We ran r2SCAN+rVV10 with HSE06 band edges on the IrO₂(100)/InS(010) interface (remark: this method failed a lab check: a barrier's change between two metals on one substrate) and found that its Schottky barrier height for electrons is 1.41 eV and its Schottky barrier height for holes is 0.478 eV.
We ran r2SCAN+rVV10 with HSE06 band edges on In(101)/rutile-structured SiO₂(100) and found that its Schottky barrier height for electrons is 1.88 eV.
When the Pt(111)/AsS₂(100) interface is calculated with r2SCAN+rVV10 with HSE06 band edges (remark: this method failed a lab check: a barrier's change between two metals on one substrate), the Schottky barrier height for electrons is 1.13 eV and the Schottky barrier height for holes is 0.918 eV.
When the PtGe(011)/BeSiN₂(100) interface is calculated with r2SCAN+rVV10 with HSE06 band edges (remark: this method failed a lab check: a barrier's change between two metals on one substrate), the Schottky barrier height for electrons is 3.77 eV and the Schottky barrier height for holes is 2.73 eV.
When the Au(111)/BiCuS₂(100) interface, coincidence cell 2 is calculated with r2SCAN+rVV10 with HSE06 band edges (remark: this method failed a lab check: a barrier's change between two metals on one substrate), the Schottky barrier height for electrons is 0.552 eV and the Schottky barrier height for holes is 0.650 eV.
We ran r2SCAN+rVV10 with HSE06 band edges on Pt(111) on Sr-ended SrZrO3(010) (orthorhombic perovskite structure) and found that its Schottky barrier height for electrons is 2.64 eV.
When the ErSb(100)/NiO(100) interface is calculated with r2SCAN+rVV10 with HSE06 band edges (remark: this method failed a lab check: a barrier's change between two metals on one substrate; 4f levels left out), the Schottky barrier height for electrons is 2.17 eV and the Schottky barrier height for holes is 2.46 eV.
We ran r2SCAN+rVV10 with HSE06 band edges on the Co₂AlSi₂(011̄1)/CaPtF₆(011̄2) interface (remark: this method failed a lab check: a barrier's change between two metals on one substrate) and found that its Schottky barrier height for electrons is 1.41 eV and its Schottky barrier height for holes is 3.24 eV.
When Fm-3m Co2MnAl(100) on P63/mmc WSe2(0001) is calculated with r2SCAN+rVV10 with HSE06 band edges (remark: this method failed a lab check: a barrier's change between two metals on one substrate), the Schottky barrier height for electrons is 0.540 eV and the Schottky barrier height for holes is 0.875 eV.
We ran r2SCAN+rVV10 with HSE06 band edges on the Au(110)/InGa₃N₄(010) [wurtzite (11-20)] interface (remark: this method failed a lab check: a barrier's change between two metals on one substrate) and found that its Schottky barrier height for electrons is 0.618 eV and its Schottky barrier height for holes is 1.57 eV.
When the TiSi₂(021) [Cmcm]/GaP(110) interface is calculated with r2SCAN+rVV10 with HSE06 band edges (remark: this method failed a lab check: a barrier's change between two metals on one substrate), the Schottky barrier height for electrons is 1.08 eV and the Schottky barrier height for holes is 1.13 eV.
When the Sc₃InN(110)/Ba₂ZnAs₂(010) interface is calculated with r2SCAN+rVV10 with HSE06 band edges (remark: this method failed a lab check: a barrier's change between two metals on one substrate), the Schottky barrier height for electrons is 0.138 eV and the Schottky barrier height for holes is 0.978 eV.